First-principles data

DFT-r2SCAN predicts that a lead-for-gallium substitution in Ti₂CGa MAX phase [P6₃/mmc] (x_Pb = 25%) has a unit-cell edge length a of 3.111 angstrom, a length of lattice vector c of 13.48 angstrom, an average distance from the dopant site to its 12 nearest neighbors of 3.065 angstrom and a relative change in volume per atom of 3.544 %.

RPBE gives Ga₂InN₃ [P2₁/m] (remark: doubtful) an electronic DOS in a window of about ±0.4 eV centered on the Fermi energy of 0.013 states/eV per atom.

DFT-PBEsol gives Nb₃TaAl₈ [Cm] an average distance between Nb and its 12 nearest neighbours of 2.844 angstrom.

DFT-PBEsol predicts that Ti₂GaSeS₂ [C2] has an electronic DOS in a window of about ±0.2 eV centered on the Fermi energy of 0.650 states/eV per atom.